{"formula": "PH(ads) on CoSi2(110) with Co/Si termination", "xc": "rev-vdW-DF2", "closest P(ads)–Co(surf) contact [Å]": 2.34, "closest P(ads)–Si(surf) contact [Å]": 2.39, "P–H bond length in the adsorbate [Å]": 1.44}